Simulation summary

Crystal & Symmetry & System & Method & Computed direct band gap [eV] & experiment \\
\hline
Ge₆SSe₃Te₂ & #156 & - & HSE06 & 0.975 & - \\
MgTe & F-43m & +1% biaxial strain in the (110) plane & PBEsol & 2.226 & unstrained MgTe (zincblende, F-43m): band gap 3.4 eV (direct, low temperature) \\
CsPbSiO₃F & #187 & constrained to the CsPbCO₃F lattice & HSE06 & 4.809 & - \\
Sc₂BiSbS₆ & #8 & constrained to the Sc₂BiSbSe₆ lattice & DD-RSH-CAM & 2.270 & - \\
C2H18CdN2O12S2 & P-1 & -0.8% biaxial strain in the (001) plane & DD-RSH-CAM & 10.09 & - \\
Cs₂Sr₂PAs & #99 & - & HSE06 & 1.919 & - \\
In2Al5P7 & R3m & on the lattice of Ga2Al5P7 & HSE06 & 2.890 & - \\
Pb₂Mg₃S₄Se & #160 & - & HSE06 & 1.809 & - \\
Cd₂Zn₄S₅Te & #143 & - & r²SCAN & 2.089 & - \\
SbAlCl₆ & #12 & (010) biaxial strain, ε_∥ = +1%, ε_⊥ = 0 & r²SCAN50 & 7.160 & - \\
K₄Na₂SbBi & #187 & -3.6% uniaxial deformation along [1-100] & GW (G₀W₀@HSE06) & 0.847 & - \\
Ba₃WO₆ & #225 & pressurized to 5 GPa & DD-r²SCANH & 4.977 & - \\